Calculated properties

crystal; symmetry; case; method; remark; result
tetragonal FeNi intermetallic; P4/mmm; decohesion between adjacent (001) planes, L1_0 structure, cleaved between layers 1.77 Å apart into Ni- and Fe-terminated surfaces; PBEsol; -; "unrelaxed E_sep (opening δ = 1.4 Å) 4.132 J/m2; unrelaxed E_sep (opening δ = 1.9 Å) 4.956 J/m2; unrelaxed E_sep (opening δ = 2.6 Å) 5.496 J/m2; unrelaxed E_sep (opening δ = 3.6 Å) 5.726 J/m2; rigid separation energy in the large-separation limit 5.769 J/m2"
orthorhombic PdSi (palladium silicide); Pnma; decohesion between adjacent (101) planes, MnP-type cell with c > a > b, cleaved at a 0.85 Å layer spacing, leaving Si atoms topmost on each face; r2SCAN; -; "unrelaxed E_sep (opening δ = 0.15 Å) 0.107 J/m2; unrelaxed E_sep (opening δ = 0.3 Å) 0.365 J/m2; unrelaxed E_sep (opening δ = 0.45 Å) 0.703 J/m2; unrelaxed E_sep (opening δ = 0.6 Å) 1.072 J/m2; unrelaxed E_sep (opening δ = 0.8 Å) 1.556 J/m2; unrelaxed E_sep (opening δ = 1.05 Å) 2.065 J/m2"
orthorhombic Mo2C (molybdenum carbide); Pbcn; decohesion between adjacent (010) planes, ζ-Fe2N-type (a < c < b), cut across an interplanar spacing of 1.54 Å, both surfaces exposing Mo and C; r2SCAN; r2SCAN probably overstates the clean faces' magnetism; "unrelaxed E_sep (opening δ = 1.4 Å) 5.212 J/m2; unrelaxed E_sep (opening δ = 1.9 Å) 6.238 J/m2; unrelaxed E_sep (opening δ = 2.6 Å) 6.897 J/m2; unrelaxed E_sep (opening δ = 3.6 Å) 7.226 J/m2; rigid separation energy in the large-separation limit 7.330 J/m2"
cubic Cu; Fm-3m; (100) cleavage through a layer of interstitial H, hydrogen sheet concentration 3.92/nm², equivalent to 1 in every 4 primitive planar cells, neutral supercell, split at an interlayer distance of 1.79 Å; r2SCAN; -; "unrelaxed E_sep (opening δ = 2.2 Å) 2.873 J/m2; rigid separation energy in the large-separation limit 3.192 J/m2"
orthorhombic TiSi (titanium silicide); Pnma; decohesion between adjacent (100) planes, FeB-type structure, b < c < a setting, cleaved across a 0.96 Å interplanar gap, Ti-terminated on both faces; r2SCAN; r2SCAN probably overstates the clean faces' magnetism; "unrelaxed E_sep (opening δ = 1.05 Å) 2.657 J/m2; unrelaxed E_sep (opening δ = 1.4 Å) 3.511 J/m2; unrelaxed E_sep (opening δ = 1.9 Å) 4.315 J/m2; unrelaxed E_sep (opening δ = 2.6 Å) 4.887 J/m2; unrelaxed E_sep (opening δ = 3.6 Å) 5.240 J/m2; rigid separation energy in the large-separation limit 5.427 J/m2"
hexagonal Ru; P63/mmc; (0001) cleavage with Cu replacing Ru atoms at the fracture plane, copper sheet concentration 5.26/nm², equivalent to 1 in every 3 primitive planar cells, neutral supercell, split at an interlayer distance of 2.13 Å; r2SCAN; -; "unrelaxed E_sep (opening δ = 2.2 Å) 4.703 J/m2; rigid separation energy in the large-separation limit 5.135 J/m2"
hexagonal NbSi2 (niobium silicide); P6222; decohesion between adjacent (0001) planes, C40 structure, cleaved between layers 2.19 Å apart, both surfaces terminated by Nb and Si; r2SCAN; r2SCAN probably overstates the clean faces' magnetism; "unrelaxed E_sep (opening δ = 1.05 Å) 3.119 J/m2; unrelaxed E_sep (opening δ = 1.4 Å) 3.883 J/m2; unrelaxed E_sep (opening δ = 1.9 Å) 4.480 J/m2; unrelaxed E_sep (opening δ = 2.6 Å) 4.758 J/m2; unrelaxed E_sep (opening δ = 3.6 Å) 4.869 J/m2; rigid separation energy in the large-separation limit 4.914 J/m2"
MoSi2; I4/mmm; cleavage through a sheet of Ir on Mo sites in the (001) plane, C11b structure, 2.44 Ir per nm² or 1 per 4 primitive cells of the plane, neutral cell, cut between atomic planes 1.33 Å apart, with Si outermost on both sides; r2SCAN; -; "unrelaxed E_sep (opening δ = 2.2 Å) 4.198 J/m2; rigid separation energy in the large-separation limit 4.530 J/m2"
TiAl; P4/mmm; cleavage on the (100) plane, L10 structure, cut between atomic planes 1.99 Å apart, with Ti and Al outermost on both sides; r2SCAN; r2SCAN probably overstates the clean faces' magnetism; "unrelaxed E_sep (opening δ = 1.05 Å) 1.846 J/m2; unrelaxed E_sep (opening δ = 1.4 Å) 2.418 J/m2; unrelaxed E_sep (opening δ = 1.9 Å) 2.902 J/m2; unrelaxed E_sep (opening δ = 2.6 Å) 3.216 J/m2; unrelaxed E_sep (opening δ = 3.6 Å) 3.383 J/m2; rigid separation energy in the large-separation limit 3.445 J/m2"
Mo; Im-3m; cleavage through a sheet of Be on Mo sites in the (100) plane, 2.52 Be per nm² or 1 per 4 primitive cells of the plane, neutral cell, cut between atomic planes 1.58 Å apart; r2SCAN; r2SCAN probably overstates the clean faces' magnetism; "unrelaxed E_sep (opening δ = 0.25 Å) 0.415 J/m2; unrelaxed E_sep (opening δ = 0.45 Å) 1.104 J/m2; unrelaxed E_sep (opening δ = 0.65 Å) 1.906 J/m2; unrelaxed E_sep (opening δ = 0.9 Å) 2.894 J/m2; unrelaxed E_sep (opening δ = 1.4 Å) 4.477 J/m2; unrelaxed E_sep (opening δ = 2.2 Å) 5.885 J/m2"
cubic Pb; Fm-3m; decohesion between adjacent (111) planes, cleaved between atomic layers spaced 2.88 Å apart; r2SCAN; -; "unrelaxed E_sep (opening δ = 0.15 Å) 0.019 J/m2; unrelaxed E_sep (opening δ = 0.3 Å) 0.054 J/m2; unrelaxed E_sep (opening δ = 0.45 Å) 0.104 J/m2; unrelaxed E_sep (opening δ = 0.6 Å) 0.162 J/m2; unrelaxed E_sep (opening δ = 0.65 Å) 0.182 J/m2; unrelaxed E_sep (opening δ = 0.8 Å) 0.242 J/m2"
cubic TiN (titanium nitride); Fm-3m; (100) cleavage with V replacing Ti atoms at the fracture plane, 1 V per 4 primitive 2D cells (2.79 nm⁻²), neutral cell, cleavage plane between layers 2.12 Å apart, both faces expose Ti and N; r2SCAN; -; "unrelaxed E_sep (opening δ = 0.25 Å) 0.484 J/m2; unrelaxed E_sep (opening δ = 0.38 Å) 0.896 J/m2; unrelaxed E_sep (opening δ = 0.45 Å) 1.123 J/m2; unrelaxed E_sep (opening δ = 0.65 Å) 1.727 J/m2; unrelaxed E_sep (opening δ = 0.9 Å) 2.328 J/m2; unrelaxed E_sep (opening δ = 1.4 Å) 3.004 J/m2"